Simulation summary

Crystal & Space group & Case & Method & Remark & Result \\
\hline
InGa3Se4 & Pm-3m, no. 221 & - & optB88-vdW & doubtful & energy of mixing from InSe and GaSe in the Fm-3m structure 11.97 meV/atom \\
KNbO3 & P4mm, no. 99 & Ra substituting for K, 1 out of 6 & DFT-PBEsol & - & lattice constant a 4.010 Å; lattice constant c 4.010 Å; mean distance from the doped site to its 12 nearest neighbours 2.831 Å; change in volume per atom 0.620 % \\
Ba2IrPtGe & P4/nmm, no. 129 & Ga substituting for Ge, doped with 25% gallium & DFT-PBEsol & - & density of states within about 0.4 eV of the Fermi level 0.360 states/eV per atom \\
Sr3ScRhO6 & R-3c, no. 167 & Ag substituting for Sr, 1 out of 12 & DFT (LDA) & - & calculated widest gap near the Fermi level 2.014 eV; calculated gap between filled and empty levels 0.000 eV \\
β-Ti3Au & Pm-3n & - & SOGGA & - & density of states within about 0.4 eV of the Fermi level 1.121 states/eV per atom \\
B4P3As & P3m1, no. 156 & neutral vacant B site (site 3 of 4), 32-atom host supercell, chemical potentials taken from the elemental phases & mBEEF & - & formation energy 2.63 eV \\
Cu6InGa & P-6m2, no. 187 & - & DFT (r2SCAN) & - & lattice constant a 5.316 Å; lattice constant c 4.253 Å \\
Fe3Si4 & C2/m, no. 12 & - & SevenNet-l3i5 (machine-learned potential) & - & volume 12.5 Å³ per atom \\
(11-20)-oriented AuAg surface & P-6m2, no. 187 & 7.1 Å thick film & PET-MAD-S 1.6 (machine-learned potential) & - & surface energy 1.07 J/m² \\
(111)-oriented Sc2Rh6B surface & Fm-3m, no. 225 & 13.7 Å thick film & DFT-PBEsol & - & work function 4.73 eV \\
CoPt7 & Fm-3m, no. 225 & - & OFR2 & - & density of states within about 0.4 eV of the Fermi level 1.162 states/eV per atom; spin polarisation near the Fermi level -15.72 %; largest spin moment on one atom 2.214 μB; energy of mixing from Co and Pt in the Fm-3m structure -45.88 meV/atom \\
(110)-oriented Fe3PtPd2 surface & Pmmm, no. 47 & 4.3 Å thick film & DFT-PBEsol & doubtful & spin polarisation near the Fermi level -61.02 % \\